- bilayer of WSiGeN4 (N-Si-N-W-N-Ge-N from the bottom) midway between AbBcBbA BaAcAaB and AbBcBbA CbBaBbC stacking, site order: bottom to top, uppercase = anion: optB86b-vdW (remark: not checked against measurements) energy relative to AbBcBbA BaAcAaB stacking 34.30 meV per unit cell, interlayer spacing between the facing atomic planes 3.025 Å, electrostatic potential step (vacuum above minus below) -1006.3 mV
- antiparallel bilayer of WGe2N4 in AbBcBbA CbBaBbC stacking, site order: bottom to top, uppercase = anion: rev-vdW-DF2 (remark: not checked against measurements) energy relative to AbBcBbA BaAcAaB stacking 39.73 meV per unit cell, interlayer spacing between the facing atomic planes 3.009 Å, interlayer shear mode of rigid layers 8.4 cm-1, interlayer breathing mode of rigid layers 21.7 cm-1